Computed values

According to r2SCAN+rVV10//rev-vdW-DF2, the reaction CH3I* → CH3* + I* on Co(0001) (remark: not checked against measurements) has a reaction energy with each species adsorbed separately of -1.86 eV.